DFT results

Crystal; Space group; Method; Bulk modulus K [GPa]; observed
GeAs₂S₆; R3, #146; r²SCAN+rVV10; 25; -
K3Hg4F12; Pm; r²SCAN+rVV10; 45; -
Th₂CN; P4/mmm, #123; DFT (r2SCAN); 161; -
Ba₂CePtO₆; Fm3̄m, #225; DFT (r2SCAN); 153; -
beta-FeSO₄; -; r²SCAN+U; 76; -
Y₅Zn₂Sb; I4/mcm, #140; DFT (r2SCAN); 61; -
Nb₅Rh; C2/m, #12; DFT (r2SCAN); 195; -
Ti₃Pd₄Zn₄; Immm, #71; DFT (r2SCAN); 150; -
InVO₄-III; -; DFT (r2SCAN); 88; bulk modulus 69 GPa (CrVO4-type)
DyRuB2; Pnma; DFT (r2SCAN); 196; -
Cr₂UO₆; P3̄1m, #162; DFT (r2SCAN); 221; -
TiTa₂Mo; Immm, #71; r²SCAN+rVV10; 190; -